vdW-DF3-opt2 predicts that a two-dimensional structure of ditungsten trinitride [#194] (layer count 1) has an electron work function of 7.24 eV.